DFT results

We ran DFT (r2SCAN) on tetragonal Ta2Cu [#140] and found that its mean Bader charge (Ta) is 0.58 e and its mean Bader charge (Cu) is -1.15 e.
When GdCoGe [Pnma] is calculated with DFT (r2SCAN), the mean Bader charge (Gd) is 1.43 e, the mean Bader charge (Co) is -0.42 e and the mean Bader charge (Ge) is -1.01 e.
When rhombohedral Li2PdTeO6 [#146] is calculated with DFT (r2SCAN), the mean Bader charge (Li) is 0.91 e, the mean Bader charge (Pd) is 1.50 e, the mean Bader charge (Te) is 3.36 e and the mean Bader charge (O) is -1.12 e.
When CuNi2Te3 [P21/m] is calculated with r²SCAN+rVV10, the mean Bader charge (Cu) is 0.17 e, the mean Bader charge (Ni) is 0.06 e and the mean Bader charge (Te) is -0.09 e.
When orthorhombic Ca5AsN5 [#57] is calculated with DFT (r2SCAN), the mean Bader charge (Ca) is 1.44 e, the mean Bader charge (As) is 2.05 e and the mean Bader charge (N) is -1.85 e.
When orthorhombic Sr4Pt3Cu [#25] is calculated with DFT (r2SCAN), the mean Bader charge (Sr) is 1.33 e, the mean Bader charge (Pt) is -1.52 e and the mean Bader charge (Cu) is -0.77 e.
When La2Mg4CoIr [Amm2] is calculated with DFT (r2SCAN), the mean Bader charge (La) is 1.09 e, the mean Bader charge (Mg) is 1.02 e, the mean Bader charge (Co) is -2.78 e and the mean Bader charge (Ir) is -3.50 e.
We ran DFT (r2SCAN) on trigonal Fe4Rh2Pd3 [#164] and found that its mean Bader charge (Fe) is 0.69 e, its mean Bader charge (Rh) is -0.57 e and its mean Bader charge (Pd) is -0.53 e.
We ran DFT (r2SCAN) on Y2Rh3AuGe4 [P-4m2] and found that its mean Bader charge (Y) is 1.79 e, its mean Bader charge (Rh) is -0.95 e, its mean Bader charge (Au) is -0.80 e and its mean Bader charge (Ge) is 0.02 e.
When rhombohedral NiRh2Sn4 [#166] is calculated with DFT (r2SCAN), the mean Bader charge (Ni) is -0.32 e, the mean Bader charge (Rh) is -0.86 e and the mean Bader charge (Sn) is 0.51 e.
We ran DFT (r2SCAN) on monoclinic MgHf2Au6 [#12] and found that its mean Bader charge (Mg) is 1.64 e, its mean Bader charge (Hf) is 1.90 e and its mean Bader charge (Au) is -0.91 e.
We ran DFT (r2SCAN) on tetragonal Am3Si6N11 [#100] and found that its mean Bader charge (Am) is 1.91 e, its mean Bader charge (Si) is 3.19 e and its mean Bader charge (N) is -2.26 e.